DFT results

[rev-vdW-DF2] reaction AlH(dmap)* → Al(dmap)* + H* on Al-terminated θ-CuAl2(001), dmap: 1-dimethylamino-2-propoxide (remark: the saddle has no imaginary mode on a rigid slab; the surface itself rearranges): length of the breaking Al-H bond in the transition state = 3.08 Å, zero-point vibrational energy correction to the forward reaction barrier = -0.04 eV
[r²SCAN] Ca-doped wurtzite Al0.75Sc0.25N with 6.25% cation substitution and compensating N vacancies on 2.08% of N sites, cell and ions relaxed to zero stress, single Al33Sc12Ca3N47 SQS cell (remark: not checked against measurements): lattice parameter a = 3.280 Å, c-axis length = 4.980 Å
[HSE] defect-free Al–O bond near the amorphous Al2O3/bixbyite In2O3(001) heterointerface, 0.4 Å into the amorphous Al2O3 from interface 1, total charge 0, reaction: Al-O + H2O → Al-OH + H-O (remark: one path at one site in one model; the bonds that change differ from those named; an end point may not be fully relaxed; the path dips below its start; not checked against measurements): E_a,fwd = 1.27 eV, energy difference between final and initial states, E_f − E_i = 0.34 eV
[HSE06-D3(BJ)//r2SCAN+rVV10] H/Si(001)-(2×1) with unrebonded SB-type steps, reaction SiHCl3(g) + H* → SiHCl2* + HCl(g) (exchange with a surface group; the two bonds swap partners) at a surface Si atom at a step's edge, in-plane supercell area 4.73 nm² (remark: not checked against measurements): E_ads before reaction (negative = bound) = -0.45 eV, net reaction energy including product desorption, from separated reactants to separated products = 0.58 eV, pre-desorption reaction energy, from separated reactants to adsorbed products = 0.34 eV, desorption energy of the volatile product = 0.24 eV
[RPBE//rev-vdW-DF2] CH3NC(CH)O on the (10-11) surface of ruthenium (remark: the same calculation in rev-vdW-DF2 missed its lab check): formation energy ΔE_f with respect to gaseous CH4, H2O, NH3 and H2 = 4.11 eV
[transition-state theory on rev-vdW-DF2//r2SCAN+rVV10] clean Mo(110) surface, reaction Mo(PhEt)2 → C16H19Mo* + H* (by C-H scission; Mo(PhEt)2 = bis(ethylbenzene)molybdenum) at a full inhibitor layer of pyridine (bound by pyridine → C5H4N* + ½ H2; 4.6 per nm²), surface cell area 1.54 nm², p = 10 Pa (remark: not checked against measurements; with estimated vibrations): Arrhenius activation energy at 250 °C, relative to the adsorbed state = 1.65 eV, lg(k/s⁻¹) for the reaction starting from the adsorbed state, 250 °C = -3.5, log10 of the back-reaction rate constant in s⁻¹ at 250 °C = 8.3
[HSE] SiO2 on the polar faces of 4H-SiC, added C atom (bonded to 1 H at 1.10 Å, 1 O at 1.24 Å and 1 Si at 1.87 Å; 1.4 Å into the amorphous SiO2 from the interface at the Si face (0001) of 4H-SiC) at interstitial C (charge +2; 1.4 Å into the amorphous SiO2 from the interface at the Si face (0001) of 4H-SiC) in a stack (remark: one small model of the interface; a bond of the stack has broken): q_C (IAO, ground state) = 0.02 e
[PBE0-D3(BJ)//ωB97X-D3(BJ)] gaseous ScCl2I, name: dichloroiodoscandium (remark: not checked against measurements): first vertical ionization energy = 9.92 eV, ionization energy (adiabatic) = 9.59 eV, electron affinity E(optimized neutral) − E(optimized anion) = 2.01 eV